We ran G0W0@r²SCAN + r²SCAN relaxation energies on an interstitial W atom (W_i) in monoclinic zirconia in P21/c (remark: a lower state may be missing; spin-orbit coupling matters here, and is left out; less sure for a partly filled d or f shell; the host's gap may be too narrow; not converged with the cell's size; not checked against measurements) and found that its (3+/2+) charge transition level above the VBM is 3.15 eV, its (2+/+) charge transition level above the VBM is 3.74 eV and its (+/0) charge transition level above the VBM is 4.14 eV.

We ran G0W0@r²SCAN + r²SCAN relaxation energies on an interstitial Cl atom (Cl_i) in GaAl7N8 in Cm (ordered alloy) (remark: a lower state may be missing; the host's gap may be too narrow; not converged with the cell's size; not checked against measurements) and found that its (+/-) charge transition level above the VBM is 3.47 eV.

We ran HSE06 on a W substitutional on Si (W_Si) in 4H-silicon carbide in P63mc (Wyckoff 2a site, 4-fold coordinated by C, mean neighbour distance 1.88 Å) (remark: spin-orbit coupling matters here, and is left out; less sure for a partly filled d or f shell; the host's gap may be too narrow) and found that its (2+/+) charge transition level above the VBM is 1.03 eV, its (2+/+) charge transition level below the CBM is 2.10 eV, its (+/0) charge transition level above the VBM is 1.68 eV and its donor ionization energy (+/0) is 1.45 eV. In experiments on SiC (4H, P63mc), the defect level below the conduction band is 1.45 eV (for W, deep donor (+/0), approximate optical photoionization threshold, photo-induced absorption threshold).

When an interstitial Cl atom (Cl_i) in bixbyite indium oxide is calculated with HSE06 (remark: a lower state may be missing; the host's gap may be too narrow; this method missed its lab check), the (3+/+) charge transition level above the VBM is 0.60 eV, the (3+/+) charge transition level below the CBM is 2.01 eV, the (+/-) charge transition level above the VBM is 1.75 eV and the (+/-) charge transition level below the CBM is 0.86 eV.

We ran dielectric-dependent range-separated hybrid r²SCAN on Ga on In's site in free-standing monolayer InSe (remark: the defect holds the carrier little better than the perfect sheet does; such values missed their lab check) and found that its (2+/+) charge transition level above the VBM is -0.18 eV, its (2+/+) charge transition level below the CBM is 3.36 eV, its ε(+2/+1) vs. vacuum is -7.12 eV, its (+/0) charge transition level above the VBM is 0.24 eV, its donor ionization energy (+/0) is 2.93 eV and its ε(+1/0) vs. vacuum is -6.70 eV.

When a Ru substitutional on Al (Ru_Al) in alpha-alumina in R-3c (net spin moment: 1 μB for charge -4, 0 μB for charge -5) is calculated with r2SCAN (remark: one charge is never the lowest (negative U); an unsure charge correction; this method missed its lab check), the (4-/5-) charge transition level above the VBM is 6.77 eV and the (4-/5-) charge transition level below the CBM is 0.38 eV.

We ran dielectric-dependent range-separated hybrid r²SCAN on Pb substituting for S in free-standing monolayer 2H-WS2 (remark: such values missed their lab check) and found that its (2+/+) charge transition level above the VBM is -0.22 eV, its (2+/+) charge transition level below the CBM is 3.14 eV, its ε(+2/+1) vs. vacuum is -6.65 eV, its (+/0) charge transition level above the VBM is 0.78 eV, its donor ionization energy (+/0) is 2.15 eV and its ε(+1/0) vs. vacuum is -5.65 eV.

When a La substitutional on B (La_B) in cubic boron nitride is calculated with HSE06 (remark: not converged with the cell's size; less sure for a partly filled d or f shell; the host's gap may be too narrow), the (+/0) charge transition level above the VBM is 0.82 eV and the donor ionization energy (+/0) is 4.97 eV.